Calculated properties

Compound & Case & Method & Distance from the As atom to its nearest neighbour, Te (charge +3) [Å] \\
\hline
Te-I & arsenic interstitial defect (As_i) & DD-RSH-CAM & 2.63 \\